Crystal & Symmetry & Case & Theory & Remark & Result \\
\hline
α-Al2O3 & R-3c & Ta on Al's site, in the growth that favours it most, with chemical potentials relative to the elements of -0.03 eV for Ta and -1.7 eV for Al & r2SCAN with HSE06 band edges & an unsure finite-size correction; not checked against measurements & defect formation energy ΔH$_{D}$,q (q = -4, E$_{F}$ = E$_{V}$) 35.56 eV \\
monoclinic hafnium(IV) oxide & P2$_{1}$/c, No. 14 & N at the O position, at the 4e position with 3 Hf and 1 O nearest neighbours, average bond length 2.19 Å, with elemental reservoirs & DFT-HSE06 & not checked against measurements & defect formation energy ΔH$_{D}$,q (q = 0, E$_{F}$ = E$_{V}$) 5.60 eV; defect formation energy ΔH$_{D}$,q (q = -1, E$_{F}$ = E$_{V}$) 7.75 eV \\